Calculated properties

compound & symmetry & method & total energy with respect to the Pmn21 structure [meV per atom] \\
\hline
BeSe2Zn & P-4m2, tetragonal & PBEsol & 6.13 \\